Compound, Space group, System, Method, Remark, Result
YSc(AsO₄)₂, I4̄m2, -, DFT-r2SCAN, -, ε(0) 12.0
ZnNi₃O₇, R3̄, -, r2SCAN+U, -, average frequency weighted by the Zn partial VDOS 188 cm^-1; average frequency weighted by the Ni partial VDOS 375 cm^-1; average frequency weighted by the O partial VDOS 516 cm^-1
BaGaAlO₄, C2, -, DFT-r2SCAN, -, Frohlich constant for electrons 2.99; electron polaron binding energy E_p 135 meV; m*_pol (electron) 0.80 m_0; α_h 7.49; average LO phonon energy 43 meV
MgP₂, Pna2₁, T/K = 300, DFT-r2SCAN, -, κ_ph 13 W/m·K; lattice thermal conductivity without isotope scattering 13 W/m·K; lattice thermal conductivity at a grain size of 100 nm 5.7 W/m·K; phonon thermal diffusivity 8.2 mm²/s; volumetric specific heat at constant volume 1.53 MJ/(m³ K); heat-capacity-weighted anharmonic phonon linewidth as a percentage of frequency 0.92
AgInCr₄Se₈, F4̄3m, T/K = 300, DFT-r2SCAN, -, size of cubic forces relative to harmonic forces in per cent for classical thermal motion 17; four-phonon percentage of the total scattering rate of heat-carrying phonons 8; coherences' conductivity κ_C as a percentage of total lattice thermal conductivity 3
Sr₆SbP₃, P2₁/m, valence-band holes, r2SCAN+SOC, "The undoped crystal's own electrons and holes change the coefficient by 10 μV/K or more up to 10¹⁸ per cm³ at 900 K, and the second set's often at heavier doping and lower temperature too. Those values hang on the gap, and on giving electrons and holes the same relaxation time. r2SCAN usually makes a gap too narrow. HSE06 gives these bands a gap of 1.28 eV", max. power factor/τ (T = 300 K) 14 ×10¹⁰ W/(m K² s); max. power factor/τ (T = 600 K) 22 ×10¹⁰ W/(m K² s); max. power factor/τ (T = 900 K) 24 ×10¹⁰ W/(m K² s)
LaEr₃S₆, P2₁/m, -, DFT-r2SCAN, -, average LO phonon energy 37 meV
Ba₂BiSb₂, Immm, -, PBEsol+SOC, -, a-axis resistivity at 300 K 150 μΩ-cm; resistivity ρ_b at T = 300 K 48 μΩ-cm; ρ_c(300 K) 730 μΩ-cm